Computed values

gas-phase reaction TaCl5(py) → TaCl5 + pyridine, py: pyridine
functional: PBE0-D3(BJ)
R(Ta-N_LG) in the reactant, LG = leaving group: 2.347 Å
overall Wiberg-Mayer bond order between the leaving ligand and the rest of the complex: 0.36
compliance-based force constant of the bond that breaks: 106 N/m
total Bader charge of the departing ligand in the reactant complex: 0.12 e
non-ZPE-corrected dissociation energy to fragments in their unrelaxed geometries: 168 kJ/mol

gas-phase reaction TaCl(NH2)4 → TaCl(NH2)3 + NH2
functional: PBE0-D3(BJ)
R(Ta-N_LG) in the reactant, LG = leaving group: 1.985 Å
overall Wiberg-Mayer bond order between the leaving ligand and the rest of the complex: 1.03
compliance-based force constant of the bond that breaks: 341 N/m
total Bader charge of the departing ligand in the reactant complex: -0.54 e
non-ZPE-corrected dissociation energy to fragments in their unrelaxed geometries: 441 kJ/mol

gas-phase reaction TaCl2(NMe2)3 → TaCl2(NMe2)2 + NMe2
functional: PBE0-D3(BJ)
R(Ta-N_LG) in the reactant, LG = leaving group: 2.005 Å
overall Wiberg-Mayer bond order between the leaving ligand and the rest of the complex: 0.98
compliance-based force constant of the bond that breaks: 317 N/m
total Bader charge of the departing ligand in the reactant complex: -0.46 e
non-ZPE-corrected dissociation energy to fragments in their unrelaxed geometries: 388 kJ/mol

gas-phase reaction Ta(NEt2)5 → Ta(NEt2)4 + NEt2
functional: PBE0-D3(BJ)
R(Ta-N_LG) in the reactant, LG = leaving group: 2.073 Å
overall Wiberg-Mayer bond order between the leaving ligand and the rest of the complex: 0.86
compliance-based force constant of the bond that breaks: 246 N/m
total Bader charge of the departing ligand in the reactant complex: -0.56 e
non-ZPE-corrected dissociation energy to fragments in their unrelaxed geometries: 383 kJ/mol